DFT results

Crystal, Space group, Functional, Result
NbFeSb, F-43m, HSE06 hybrid DFT, "computed smallest direct band-gap energy Eg,dir 2.12 eV"
Au4SiO4, P4_2/n, HSE06 hybrid DFT, "computed smallest direct band-gap energy Eg,dir 1.99 eV"
stannite SnCdCu2Te4, -, r²SCAN+rVV10, "computed smallest direct band-gap energy Eg,dir 0.19 eV"
BeMgSe2, I-42d, HSE06 hybrid DFT, "computed smallest direct band-gap energy Eg,dir 3.65 eV; computed energy gap including spin-orbit interaction 3.52 eV"